compound & space group & system & functional & remark & result & experiment \\
\hline
Mn$_2$PBr & R$\bar{3}$m & on the lattice of Mn2PCl & GGA-PBEsol & - & net spin moment 0.0 μ_B/atom & - \\
Ti$_3$Nb$_3$Al$_2$C$_4$ & P$\bar{3}$m1 & +2% biaxial strain in the (0001) plane, other dimensions held & r2SCAN meta-GGA & - & average distance from each atom to its closest neighbor 2.291 Å; minimum first-shell distance around Al 2.915 Å; longest Al–X distance (X = first-shell neighbor) 3.159 Å & - \\
IrPt & R$\bar{3}$m & - & DFT-LDA & - & density 22.50 g/cm³; average distance from each atom to its closest neighbor 2.713 Å; length of lattice vector a 2.734 Å; c-axis lattice parameter 13.24 Å; mean distance d$_{avg}$ of the 12 nearest atoms from the Pt site 2.724 Å & - \\
2H-silicon carbide & - & -2% biaxial strain in the (0001) plane & GGA-PBEsol & - & static dielectric constant κ 10 & unstrained SiC (hexagonal (α), P63mc): static permittivity = 10 \\
HgCdSe$_2$ & P3m1 & - & GGA-PBEsol & - & density 6.847 g/cm³; average distance from each atom to its closest neighbor 2.642 Å; length of lattice vector a 4.324 Å; c-axis lattice parameter 7.055 Å; mean distance d$_{avg}$ of the 4 nearest atoms from the Cd site 2.637 Å & - \\
TiWO$_5$ & I4mm & at 5 GPa & GGA-PBE & - & cell volume per atom 17 Å³/atom & - \\
GeBi$_2$S$_2$Te$_2$ & I$\bar{4}$m2 & - & r2SCAN meta-GGA & - & E$_{form}$ -0.1 eV atom⁻¹ & - \\
Ba$_2$CdGeO$_5$ & Pmm2 & - & r²SCAN+rVV10 & - & theoretical band gap E$_g$ 0.0 eV & - \\
Na$_2$Cr$_3$SbO$_8$ & R$\bar{3}$m & - & r2SCAN meta-GGA & - & largest local magnetic moment (spin contribution) 2.930 Bohr magnetons & - \\
Fe3PtNi8 & Pmmm & -1.5% biaxial strain in the (001) plane & GGA-PBEsol & - & density of electronic states g(E) within roughly 0.4 eV on either side of the Fermi level 0.912 states/eV per atom; DOS spin polarization near E$_F$ -54.82 %; largest local magnetic moment (spin contribution) 2.853 Bohr magnetons; energy relative to the unstrained structure 4.690 meV/atom; average in-plane stress (tensile positive) -4.580 GPa & - \\
PtPdNi$_2$Si$_4$ & Pm & +2% biaxial strain in the (001) plane & GGA-PBE & - & theoretical band gap E$_g$ 0.0 eV & - \\
tetragonal PTO & P4mm & - & PBEsol+U & - & theoretical band gap E$_g$ 2.0 eV & - \\
BaAuInAs$_2$ & P3m1 & +1.5% uniaxial strain along [0001] & rev-vdW-DF2 & - & energy relative to the unstrained structure 1.068 meV/atom; uniaxial stress (+ tensile, − compressive) 0.863 GPa & - \\
MoP & P63/mmc & - & GGA-PBEsol & - & E$_{form}$ -0.7 eV atom⁻¹ & - \\
2H-WSe2 & P63/mmc & +2% biaxial strain in the (0001) plane & r²SCAN+rVV10 & - & energy relative to the unstrained structure 11.86 meV/atom; average in-plane stress (tensile positive) 4.506 GPa & - \\
ZrTiV$_2$N$_4$ & P2/m & - & r2SCAN meta-GGA & doubtful & length of lattice vector a 5.179 Å; lattice constant b 3.039 Å; c-axis lattice parameter 5.263 Å; density 6.326 g/cm³; average distance from each atom to its closest neighbor 2.104 Å; β angle of the conventional unit cell 109.8 ° & - \\
PbGe & F$\bar{4}$3m & - & r2SCAN meta-GGA & - & compression modulus 42 GPa & - \\
NiAgCu$_2$ & P2/m & - & GGA-PBE & - & density of electronic states g(E) within roughly 0.2 eV on either side of the Fermi level 0.536 states/eV per atom; mean Fermi speed 4.843 10⁵ m/s & - \\
monoclinic Ba$_2$BiTaO$_6$ & - & +0.5% biaxial strain in the (001) plane & PET-OMAD-S (machine-learned potential) & - & cell volume per atom 16 Å³/atom & - \\
LiTi$_3$Se$_6$ & P$\bar{3}$m1 & - & DFT-LDA & - & cell volume per atom 19 Å³/atom & - \\
MnZnO$_2$ & P3m1 & +0.8% uniaxial strain along [1-100] & GGA-PBEsol & not the ground state & density of electronic states g(E) within roughly 0.2 eV on either side of the Fermi level 0.105 states/eV per atom; DOS spin polarization near E$_F$ 78.18 %; largest local magnetic moment (spin contribution) 4.356 Bohr magnetons; energy relative to the unstrained structure 0.176 meV/atom; uniaxial stress (+ tensile, − compressive) 0.656 GPa & - \\
LiRhAl$_2$ & Fm$\bar{3}$m & +2% biaxial strain in the (001) plane, other dimensions held & GGA-PBEsol & - & density of electronic states g(E) within roughly 0.2 eV on either side of the Fermi level 0.377 states/eV per atom; mean Fermi speed 8.013 10⁵ m/s; energy relative to the unstrained structure 8.466 meV/atom; average in-plane stress (tensile positive) 5.018 GPa & - \\
As1 Br2 Ge1 K1 & P-6m2, no. 187 & under 1.5 GPa pressure & revPBE & - & cell volume per atom 33 Å³/atom & - \\
NbWMoSi$_6$ & Fmm2 & - & r2SCAN meta-GGA & - & cell volume per atom 14 Å³/atom & - \\
Ga$_2$BAs$_3$ & P3m1 & - & GGA-PBEsol & doubtful: it includes the strain energy of another functional's geometry & E$_{form}$ 0.0 eV atom⁻¹ & - \\
WTiS$_3$Se & - & nanosheet & GGA-PBEsol & - & E$_{form}$ -0.9 eV atom⁻¹ & - \\
scandium aluminate (ScAlO$_3$) & C2/m & - & GGA-PBE & doubtful & m$_e$* 1.43 mₑ & - \\
tin monoxide (SnO) & Cmc2$_1$ & - & DFT-LDA & doubtful: it relaxed to a cell whose proportions differ from the given one's by over 8% & theoretical smallest direct gap 1.411 eV & SnO (P4/nmm): smallest direct gap = 2.27 eV \\
PtMn3O7 & P21/m & - & PBE+U & - & largest local magnetic moment (spin contribution) 3.750 Bohr magnetons & - \\
H2ZnO2 & - & sheet, +1% biaxial strain in its plane & GGA-PBE & - & electron affinity (EA) 1.6 eV & - \\
CdZnGe & P$\bar{6}$m2 & at 8 GPa & GGA-PBEsol & - & theoretical band gap E$_g$ 0.0 eV & - \\
TiCoNiSi$_3$ & R3m & +1% biaxial strain in the (0001) plane & GGA-PBE & - & strain perpendicular to the (0001) plane -0.843 % & - \\